Within r2SCAN, an Ag-for-Ca substitution (Ag_{Ca}) in ZnCaO₂ (Pnma) (substituted fraction x = 1/8) is found to have a net spin moment of the cell of 1 μB and a largest spin moment on one atom of 0.358 μB.
Within PBEsol+U, P substituting for S (4-fold site) in MgMnBi2S4Br2 (C2/m) (1 in 12) (remark: not the ground state) is found to have a net spin moment of the cell of 14 μB and a largest spin moment on one atom of 4.575 μB.
Within r2SCAN, a Pb-for-Y substitution (Pb_{Y}) in Al₂ScYN₄ (R3m) (substituted fraction x = 1/4) is found to have a net spin moment of the cell of 0.969 μB and a largest spin moment on one atom of 0.148 μB.
Within PBEsol, a neutral missing Br atom (V_{Br}) (site 2 of 2) in BiLi₂NaBr₆ (R3) (periodic cell with 40 atoms) is found to have a net spin moment of the cell of 1 μB and a largest spin moment on one atom of 0.386 μB.
A neutral Ga vacancy (site 4 of 5) in Ga5Al2As6Sb (R3m) (42-atom cell) was studied in HSE06 (remark: doubtful), where its net spin moment of the cell equals 1 μB.
Within HISS, a Pb-for-Al substitution (Pb_{Al}) in AlGd₃O (C222) (substituted fraction x = 1/6) is found to have a net spin moment of the cell of 0.040 μB and a largest spin moment on one atom of 7.105 μB.
Within HSE06, a neutral Se vacancy (site 2 of 2) in MnCr2GeSe6 (R3) (30-atom cell) is found to have a net spin moment of the cell of 31.67 μB and a largest spin moment on one atom of 4.376 μB.
An As-for-Be substitution (As_{Be}) in BeO (P4₂/mnm) (substituted fraction x = 1/16) was studied in r2SCAN+D4, where its net spin moment of the cell equals 1 μB and its largest spin moment on one atom equals 0.415 μB.
Ru substituting for Cd in CdAs2 (I4122) (1 in 8) was studied in MS2, where its net spin moment of the cell equals 2 μB and its largest spin moment on one atom equals 1.311 μB.
Within r2SCAN, a S-for-F substitution (S_{F}) in Cs₃TeO₃F₃ (R3) (substituted fraction x = 1/9) is found to have a net spin moment of the cell of 1 μB and a largest spin moment on one atom of 0.466 μB.
Within r2SCAN+D4, a neutral Se vacancy in Sr3SSe2 (Immm) (30-atom cell) is found to have a net spin moment of the cell of 0.000 μB and a largest spin moment on one atom of 0.000 μB.
Sb substituting for Sn in antiperovskite Ca3SnO (Pm-3m) (1 in 8) was studied in HSE06 (remark: doubtful), where its net spin moment of the cell equals 1.002 μB.
Within rVV10, a Ta-for-Se substitution (Ta_{Se}) (site 2 of 2) in γ-InSe (R3m) (substituted fraction x = 1/14) (remark: doubtful: the moment doesn't fit the electron count, so bands are partly filled on this k-mesh) is found to have a net spin moment of the cell of 0.750 μB and a largest spin moment on one atom of 0.256 μB.
Cl substituting for O in spinel GeCu2O4 (I41/amd) (1 in 16) was studied in HSE06 (remark: doubtful), where its net spin moment of the cell equals 0.500 μB and its largest spin moment on one atom equals 0.758 μB.
Within rVV10, a vanadium-for-Nb substitution (site 2 of 3) in WNb₃S₈ (Cm) (substituted fraction x = 1/9) (remark: doubtful) is found to have a net spin moment of the cell of 4.537 μB.
Within PBEsol, P substituting for Se (site 1 of 3) in K2GeSe3 (P-1) (1 in 18) is found to have a net spin moment of the cell of 1 μB and a largest spin moment on one atom of 0.382 μB.